## Cu₅Pd₂Rh in I4/mmm, (100) facet, d_slab = 3.8 Å
DFT-LDA results
near-Fermi-level density of states (DOS, window half-width ≈ 0.2 eV): 0.783 states/eV per atom

## Al₂Cu in P2₁/m, (010) facet, d_slab = 9.7 Å
BEEF-vdW results
remark: doubtful
near-Fermi-level density of states (DOS, window half-width ≈ 0.2 eV): 0.299 states/eV per atom

## PtSi₂Ti in Pmn2₁
r²SCAN+SOC results
near-Fermi-level density of states (DOS, window half-width ≈ 0.2 eV): 0.382 states/eV per atom

## CN₂NbTa₂ in P3m1, (11-20) facet, d_slab = 8.9 Å
r2SCAN meta-GGA results
near-Fermi-level density of states (DOS, window half-width ≈ 0.2 eV): 0.431 states/eV per atom

## CeRh₂Sn₂ in P4/nmm
HSE06 hybrid DFT results
near-Fermi-level density of states (DOS, window half-width ≈ 0.2 eV): 0.517 states/eV per atom
spin polarization near the Fermi level: -0.28 %
highest spin moment of any atom: 1.003 Bohr magnetons

## GaMgNi₂ in P4/mmm
DFT-LDA results
near-Fermi-level density of states (DOS, window half-width ≈ 0.2 eV): 0.545 states/eV per atom
mean Fermi speed: 5.011 10⁵ m/s

## Ru₂SiTi, (110) surface slab, ≈15 Å thick, Si → Ge substitution at the outermost Si sites
r2SCAN meta-GGA results
near-Fermi-level density of states (DOS, window half-width ≈ 0.2 eV): 0.274 states/eV per atom

## Zr2InN, (11-20) film, about 10 Å thick (on the ordered crystal's own axes), with Ga for the outermost In
HSE06 hybrid DFT results
near-Fermi-level density of states (DOS, window half-width ≈ 0.2 eV): 0.349 states/eV per atom

## RuPt3 in P4/mmm, (110) surface, 9.7 Å film
DFT (PBEsol) results
remark: doubtful
near-Fermi-level density of states (DOS, window half-width ≈ 0.2 eV): 1.292 states/eV per atom

## Ir₂Ni, (001) surface slab, approximately 12 Å thick, {110} in cubic notation, with copper replacing the outermost iridium
DFT (PBEsol) results
near-Fermi-level density of states (DOS, window half-width ≈ 0.2 eV): 1.243 states/eV per atom

## La2SbSe in R-3m
DFT-LDA results
near-Fermi-level density of states (DOS, window half-width ≈ 0.2 eV): 0.467 states/eV per atom
mean Fermi speed: 5.298 10⁵ m/s

## Ni₂PdSn₄ in C2/m, (110) facet, d_slab = 7.8 Å
r²SCAN+rVV10 results
near-Fermi-level density of states (DOS, window half-width ≈ 0.2 eV): 0.586 states/eV per atom

## iridium oxide, (100) surface slab, ≈9 Å thick, O → Se substitution at the outermost O sites
r2SCAN meta-GGA results
near-Fermi-level density of states (DOS, window half-width ≈ 0.2 eV): 0.594 states/eV per atom

## Al₃NbPd₂ in P4/mmm, (101) facet, d_slab = 8.5 Å
HSE06 hybrid DFT results
near-Fermi-level density of states (DOS, window half-width ≈ 0.2 eV): 0.413 states/eV per atom

## Ag₄Au₃, (001) surface slab, ≈12 Å thick, Ag → Hg substitution at the outermost Ag sites
HSE06 hybrid DFT results
near-Fermi-level density of states (DOS, window half-width ≈ 0.2 eV): 0.254 states/eV per atom

## AlCu₄Zn₄ in I4/mmm
PBEsol+D3(BJ) results
near-Fermi-level density of states (DOS, window half-width ≈ 0.2 eV): 0.224 states/eV per atom

## In₂Mg₆N in Fm-3m, (111) facet, d_slab = 15.3 Å
r²SCAN+D3(BJ)-ATM+SOC results
near-Fermi-level density of states (DOS, window half-width ≈ 0.2 eV): 0.403 states/eV per atom

## MgPd₂Sr in R-3m, (11-20) facet, d_slab = 6.8 Å
vdW-DF-C09 results
near-Fermi-level density of states (DOS, window half-width ≈ 0.2 eV): 0.496 states/eV per atom

## niobium ditelluride in P-6m2, nanosheet, 2 layers thick
r²SCAN+D3(BJ) results
near-Fermi-level density of states (DOS, window half-width ≈ 0.2 eV): 0.950 states/eV per atom

## Co₆TaTi₅, (010) surface slab, approximately 12 Å thick, {110} in cubic notation, with iridium replacing the outermost cobalt
BLYP results
near-Fermi-level density of states (DOS, window half-width ≈ 0.2 eV): 1.010 states/eV per atom
spin polarization near the Fermi level: 17.72 %
highest spin moment of any atom: 0.617 Bohr magnetons

## AlAu₂, (001) surface slab, ≈11 Å thick, Au → Ag substitution at the outermost Au sites
r2SCAN meta-GGA results
near-Fermi-level density of states (DOS, window half-width ≈ 0.2 eV): 0.245 states/eV per atom

## Fe₄Zn₃ in I4/mmm
r2SCAN meta-GGA results
near-Fermi-level density of states (DOS, window half-width ≈ 0.2 eV): 0.589 states/eV per atom
spin polarization near the Fermi level: -50.22 %
highest spin moment of any atom: 2.793 Bohr magnetons

## PdAuIn4 in P4/mmm
LDA (VWN) results
near-Fermi-level density of states (DOS, window half-width ≈ 0.2 eV): 0.353 states/eV per atom

## BiMg₄Pd, (001) surface slab, ~10 Å thick, indexed on the ordered crystal's axes
MS1 results
near-Fermi-level density of states (DOS, window half-width ≈ 0.2 eV): 0.337 states/eV per atom

## RuTi₂ in I4/mmm, (100) facet, d_slab = 6.1 Å
DFT (PBEsol) results
near-Fermi-level density of states (DOS, window half-width ≈ 0.2 eV): 1.330 states/eV per atom

## Co₂Sc₂Si in C2/c, (100) facet, d_slab = 12.7 Å
r2SCAN meta-GGA results
near-Fermi-level density of states (DOS, window half-width ≈ 0.2 eV): 0.878 states/eV per atom

## CuInGa3 in P21/m, (010) surface, 7.8 Å film
HSEsol results
near-Fermi-level density of states (DOS, window half-width ≈ 0.2 eV): 0.318 states/eV per atom

## CHfN₂Zr₂ in I4/mmm, (110) facet, d_slab = 11.4 Å
MS0 results
near-Fermi-level density of states (DOS, window half-width ≈ 0.2 eV): 0.255 states/eV per atom

## Ag₅Al, (11-20) surface slab, approximately 9 Å thick, {110} in cubic notation, with palladium replacing the outermost silver
r2SCAN meta-GGA results
near-Fermi-level density of states (DOS, window half-width ≈ 0.2 eV): 0.359 states/eV per atom

## MgSnP in P4/nmm, (100) surface, 17.5 Å film
HSE06 hybrid DFT results
near-Fermi-level density of states (DOS, window half-width ≈ 0.2 eV): 0.152 states/eV per atom

## Ge₃RhSr in I4mm
r2SCAN meta-GGA results
near-Fermi-level density of states (DOS, window half-width ≈ 0.2 eV): 0.341 states/eV per atom

## C₃Hf₂Zr in I4/mmm, (110) facet, d_slab = 9.3 Å
rMS-RPBEl results
near-Fermi-level density of states (DOS, window half-width ≈ 0.2 eV): 0.155 states/eV per atom